Calculated properties

r2SCAN+rVV10 predicts that an interstitial copper atom in CdZn4Te4S [Imm2, no. 44] has a Cu-induced change in net cell magnetic moment (one atom added) of 0.00 Bohr magnetons. r2SCAN meta-GGA predicts that an interstitial copper atom in TaV2C2 [R-3m, no. 166] has a Cu-induced change in net cell magnetic moment (one atom added) of 0.00 Bohr magnetons. r2SCAN meta-GGA predicts that an interstitial copper atom in Ni2Pd [I4/mmm, no. 139] has a Cu-induced change in net cell magnetic moment (one atom added) of 0.60 Bohr magnetons.